| Compound | Symmetry | Theory | E_f [eV/atom] | experimental value |
|---|---|---|---|---|
| Mg5AgIn2 | Imm2 | DFT (r2SCAN) | -0.1 | - |
| SrPdGeSi2 | I4mm, No. 107 | DFT (r2SCAN) | -0.5 | - |
| Au2Se | P4/nmm, No. 129 | r2SCAN+rVV10 | 0.0 | - |
| CoAl3 | P42/mnm, No. 136 | DFT (r2SCAN) | -0.3 | CoAl3 (phase not stated): formation enthalpy -36.4 kcal/mol (298 K) |
| YPaPu2N4 | P2/m | DFT (r2SCAN) | -1.8 | - |
| PaRh2Pt | P4/mmm, No. 123 | DFT (r2SCAN) | -1.0 | - |
| Ag2PbRhF8 | P2/m, No. 10 | DFT (r2SCAN) | -1.8 | - |
| V2MoCr | Imm2 | DFT (r2SCAN) | 0.0 | - |
| C15H11BrO3S | P-1, No. 2 | r2SCAN+rVV10 | -0.1 | - |
| YRh2Ga2 | I4/mmm | DFT (r2SCAN) | -0.9 | - |
| Au7Zn5 | C2/m, No. 12 | DFT (r2SCAN) | -0.2 | - |
| C12H14CdN4O7S | Cc, No. 9 | r2SCAN+rVV10 | -0.2 | - |
| Ca4Pd3Au | P4/mmm, No. 123 | DFT (r2SCAN) | -0.7 | - |
| WPt12Zn3 | P4/mmm, No. 123 | DFT (r2SCAN) | -0.4 | - |
| NiTi3V2(PO4)6 | R3 | r2SCAN+U | -2.6 | - |
| C12H9N2O5PV | P21/m, No. 11 | r2SCAN+rVV10 | -0.6 | - |
| Y2Ni6B | Fm-3m, No. 225 | DFT (r2SCAN) | -0.4 | - |
| FeGeP6 | C2/m, No. 12 | DFT (r2SCAN) | -0.1 | - |
| Ni2RuPtAl4 | R-3m, No. 166 | DFT (r2SCAN) | -0.8 | - |
| Ca2PdCu4As3 | P-4m2, No. 115 | DFT (r2SCAN) | -0.6 | - |
| Sr4GaAs4 | P42/nmc, No. 137 | r2SCAN+rVV10 | -1.2 | - |
| C15b GdMgNi4 | - | DFT (r2SCAN) | -0.3 | - |
| WMo2Ru5 | Fmm2, No. 42 | DFT (r2SCAN) | 0.0 | - |
| LaCu4Si3 | P4/mmm | DFT (r2SCAN) | -0.4 | - |
| Rb3AsF6 | R3, No. 146 | DFT (r2SCAN) | -2.7 | - |
| Ca2NpS4 | Pbam, No. 55 | DFT (r2SCAN) | -2.2 | - |
| Ti3RhP2 | P-4m2, No. 115 | DFT (r2SCAN) | -1.1 | - |
| Cu2HfTeSe2 | C2/m, No. 12 | DFT (r2SCAN) | -0.7 | - |
| HfZrTi2N4 | P2/m | DFT (r2SCAN) | -1.9 | - |
| C7H7AsO4 | P21/c | r2SCAN+rVV10 | -0.5 | - |
| K2CuBr2Cl | Cmcm | r2SCAN+rVV10 | -1.5 | - |
| Sc8Fe2Au | C2/m | DFT (r2SCAN) | -0.1 | - |